Calculated properties

1. bare (1̄11)-oriented monoclinic HfO₂ surface, recoil ejection of Hf from the surface, kick 25° from the outward normal at a random open azimuth to the Hf atom, which has 6 Hf-O bonds to the surface and lies 0.91 Å below the highest atom, 1.31 nm² cell at 0 K, one trajectory after a recoil of 28.91 eV, the departing fragment being the kicked atoms with any ligands that hung on them, less any that have broken away: r²SCAN molecular dynamics (remark: may be off, as the trajectory didn't conserve energy well) F_restore on the departing fragment, t = 11.1 fs 5.37 eV/Å, F_restore on the departing fragment, t = 21.53 fs 6.08 eV/Å, F_restore on the departing fragment, t = 32.93 fs 5.88 eV/Å, F_restore on the departing fragment, t = 44.68 fs 3.66 eV/Å, F_restore on the departing fragment, t = 59.83 fs 7.21 eV/Å, F_restore on the departing fragment, t = 74.12 fs 9.27 eV/Å